Simulation summary

hydroxylated α-cristobalite SiO2(101) (single silanols, 4.9 OH/nm²), C atom (in C7H12HfNS; bonded to H, 2 C and Hf; one of 5 alike) of the adsorbed product of the step O-Hf(C5H5)(NMe2)2* + H2S → O-Hf(C5H5)(NMe2)(SH)* + HNMe2 (earlier: HfCp(NMe2)3 binds at O-H and loses NMe2 as HNMe2), adsorbate coverage of 0.61 per nm² by r2SCAN ΔSCF on r2SCAN+rVV10 geometries (remark: its lab check passed, but had no case like this; the product may have lower forms) → C 1s core-level binding energy (CLBE, from the surface's pre-adsorption vacuum level, aligned to one measured peak) 290.36 eV
pristine Ru(0001), C atom (in CH3Ga; bonded to 3 H and Ga) of reacted GaMe3 (split into CH3Ga (on Ru) and 2 × CH3 (on Ru)), adsorbate coverage of 0.99 per nm² by r2SCAN ΔSCF on r2SCAN+rVV10 geometries (remark: its lab check passed, but had no case like this; other products may be lower) → C 1s core-electron binding energy (CEBE) from EF on a scale anchored to one measured line 283.69 eV